Computed values

Calculations on O-site vacancy in 1:3 In:Zn amorphous oxide (cation atomic ratio) (153-atom sample no. 3, Fermi level at the conduction band minimum, against ½O2) with HSE06 (remark: a learned potential made the glass; not checked against measurements; the highest saddle's energy is only estimated) yield a combined formation (lowest) and long-range migration energy, E_f + E_b, in the +2 charge state of 3.30 eV. With HSE06 (relaxed in HSE06), we obtain for O-site vacancy in 2:1 Ga:Zn amorphous oxide (cation atomic ratio) (168-atom sample no. 1, Fermi level at the conduction band minimum, against ½O2) (remark: a learned potential made the glass; not checked against measurements) a combined formation (lowest) and long-range migration energy, E_f + E_b, in the +2 charge state of 5.21 eV. With HSE06, we obtain for amorphous indium gallium oxide (In:Ga = 1:5 in atomic ratio) with interstitial hydrogen (180-atom sample no. 7, Fermi level at the conduction band minimum, against ½H2) (remark: a learned potential made the glass; the activation energy is too high, to judge by measurements) a combined formation (lowest) and long-range migration energy, E_f + E_b, in the +1 charge state of 0.82 eV. Calculations on interstitial H in loosely packed, low-density amorphous InGaZnO4 (5.53 g/cm³) (168-atom sample no. 7, Fermi level at the conduction band minimum, against ½H2) with HISS (remark: a learned potential made the glass; the activation energy is too high, to judge by measurements) yield a combined formation (lowest) and long-range migration energy, E_f + E_b, in the +1 charge state of 0.63 eV. With HSE06 (relaxed in HSE06), we obtain for an O vacancy in amorphous In2O3 (180-atom sample no. 1, Fermi level at the conduction band minimum, against ½O2) (remark: a learned potential made the glass; not checked against measurements; corrected for the glass's own relaxation; a lower path may be missing) a combined formation (lowest) and long-range migration energy, E_f + E_b, in the +2 charge state of 2.02 eV. Calculations on an O vacancy in amorphous Ga-Zn oxide (Ga:Zn = 1:2) (156-atom sample no. 7, Fermi level at the conduction band minimum, against ½O2) with HSE06 (relaxed in HSE06) (remark: a learned potential made the glass; not checked against measurements; corrected for the glass's own relaxation) yield a combined formation (lowest) and long-range migration energy, E_f + E_b, in the +2 charge state of 4.60 eV. Calculations on H_i defect in amorphous In-Ga-Zn oxide, cation ratio In:Ga:Zn = 1:1:2 (162-atom sample no. 7, Fermi level at the conduction band minimum, against ½H2) with HISS (remark: a learned potential made the glass; the activation energy is too high, to judge by measurements; corrected for the glass's own relaxation) yield a combined formation (lowest) and long-range migration energy, E_f + E_b, in the +1 charge state of 0.68 eV. With DD-PBE0, we obtain for O-vacancy defect in a-In-Ga-Zn-O of metal composition In:Ga:Zn = 5:1:3 (atomic) (mean over samples, Fermi level at the conduction band minimum, against ½O2) (remark: a learned potential made the glass; not checked against measurements) a combined formation (lowest) and long-range migration energy, E_f + E_b, in the +2 charge state of 3.50 eV. With HISS, we obtain for O-site vacancy in 1:2 In:Zn amorphous oxide (cation atomic ratio) (156-atom sample no. 7, Fermi level at the conduction band minimum, against ½O2) (remark: a learned potential made the glass; not checked against measurements; the highest saddle's energy is only estimated) a combined formation (lowest) and long-range migration energy, E_f + E_b, in the +2 charge state of 3.56 eV. Calculations on H_i defect in amorphous In-Ga-Zn oxide, cation ratio In:Ga:Zn = 3:1:2 (168-atom sample no. 6, Fermi level at the conduction band minimum, against ½H2) with HSE06 (remark: a learned potential made the glass; the activation energy is too high, to judge by measurements; the highest saddle's energy is only estimated; corrected for the glass's own relaxation) yield a combined formation (lowest) and long-range migration energy, E_f + E_b, in the +1 charge state of -0.02 eV. With HSE06, we obtain for O-vacancy defect in a-In-Ga-Zn-O of metal composition In:Ga:Zn = 1:3:2 (atomic) (168-atom sample no. 3, Fermi level at the conduction band minimum, against ½O2) (remark: a learned potential made the glass; not checked against measurements) a combined formation (lowest) and long-range migration energy, E_f + E_b, in the +2 charge state of 4.22 eV. With DD-PBE0, we obtain for amorphous indium gallium oxide (In:Ga = 1:1 in atomic ratio) with interstitial hydrogen (180-atom sample no. 8, Fermi level at the conduction band minimum, against ½H2) (remark: a learned potential made the glass; the activation energy is too high, to judge by measurements) a combined formation (lowest) and long-range migration energy, E_f + E_b, in the +1 charge state of 0.91 eV. Calculations on amorphous indium tungsten oxide (In:W = 14:1 in atomic ratio) with interstitial hydrogen (156-atom sample no. 1, Fermi level at the conduction band minimum, against ½H2) with r2SCAN (remark: a learned potential made the glass; the activation energy is too high, to judge by measurements) yield a combined formation (lowest) and long-range migration energy, E_f + E_b, in the +1 charge state of -0.12 eV. With HSE06 (relaxed in HSE06), we obtain for interstitial H in amorphous In-Ga-Zn oxide (In:Ga:Zn = 1:3:6) (154-atom sample no. 5, Fermi level at the conduction band minimum, against ½H2) (remark: a learned potential made the glass; the activation energy is too high, to judge by measurements) a combined formation (lowest) and long-range migration energy, E_f + E_b, in the +1 charge state of 0.49 eV. Calculations on amorphous indium zinc oxide (In:Zn = 2:1 in atomic ratio) with interstitial hydrogen (168-atom sample no. 6, Fermi level at the conduction band minimum, against ½H2) with DD-PBE0 (remark: a learned potential made the glass; the activation energy is too high, to judge by measurements) yield a combined formation (lowest) and long-range migration energy, E_f + E_b, in the +1 charge state of 0.10 eV. With DD-PBE0, we obtain for an O vacancy in amorphous In-Ga-Zn oxide (In:Ga:Zn = 2:1:2) (161-atom sample no. 1, Fermi level at the conduction band minimum, against ½O2) (remark: a learned potential made the glass; not checked against measurements; corrected for the glass's own relaxation) a combined formation (lowest) and long-range migration energy, E_f + E_b, in the +2 charge state of 3.65 eV. With r2SCAN, we obtain for an O vacancy in amorphous In-Ga-Zn oxide (In:Ga:Zn = 1:2:1) (mean over samples, Fermi level at the conduction band minimum, against ½O2) (remark: a learned potential made the glass; not checked against measurements) a combined formation (lowest) and long-range migration energy, E_f + E_b, in the +2 charge state of 3.68 eV. Calculations on amorphous indium gallium oxide (In:Ga = 3:1 in atomic ratio) with interstitial hydrogen (180-atom sample no. 3, Fermi level at the conduction band minimum, against ½H2) with DD-PBE0 (remark: a learned potential made the glass; the activation energy is too high, to judge by measurements) yield a combined formation (lowest) and long-range migration energy, E_f + E_b, in the +1 charge state of 0.23 eV. With HSE06 (relaxed in HSE06), we obtain for H_i defect in amorphous In-Ga-Zn oxide, cation ratio In:Ga:Zn = 2:3:1 (174-atom sample no. 2, Fermi level at the conduction band minimum, against ½H2) (remark: a learned potential made the glass; the activation energy is too high, to judge by measurements) a combined formation (lowest) and long-range migration energy, E_f + E_b, in the +1 charge state of 0.19 eV. With DD-PBE0, we obtain for an O vacancy in amorphous In-Ga-Zn oxide (In:Ga:Zn = 4:2:3) (mean over samples, Fermi level at the conduction band minimum, against ½O2) (remark: a learned potential made the glass; not checked against measurements) a combined formation (lowest) and long-range migration energy, E_f + E_b, in the +2 charge state of 4.08 eV. With HISS, we obtain for interstitial H in amorphous In-Ga-Zn oxide (In:Ga:Zn = 5:1:6) (162-atom sample no. 6, Fermi level at the conduction band minimum, against ½H2) (remark: a learned potential made the glass; the activation energy is too high, to judge by measurements) a combined formation (lowest) and long-range migration energy, E_f + E_b, in the +1 charge state of 0.57 eV. Calculations on O-site vacancy in 1:1 In:Zn amorphous oxide (cation atomic ratio) (162-atom sample no. 2, Fermi level at the conduction band minimum, against ½O2) with HISS (remark: a learned potential made the glass; not checked against measurements; the highest saddle's energy is only estimated) yield a combined formation (lowest) and long-range migration energy, E_f + E_b, in the +2 charge state of 3.80 eV. With HSE06 (relaxed in HSE06), we obtain for O-vacancy defect in a-In-Ga-Zn-O of metal composition In:Ga:Zn = 1:1:4 (atomic) (156-atom sample no. 3, Fermi level at the conduction band minimum, against ½O2) (remark: a learned potential made the glass; not checked against measurements; the highest saddle's energy is only estimated) a combined formation (lowest) and long-range migration energy, E_f + E_b, in the +2 charge state of 3.94 eV. Calculations on H_i defect in amorphous In-Ga-Zn oxide, cation ratio In:Ga:Zn = 3:2:1 (174-atom sample no. 2, Fermi level at the conduction band minimum, against ½H2) with HSE06 (relaxed in HSE06) (remark: a learned potential made the glass; the activation energy is too high, to judge by measurements) yield a combined formation (lowest) and long-range migration energy, E_f + E_b, in the +1 charge state of 0.00 eV.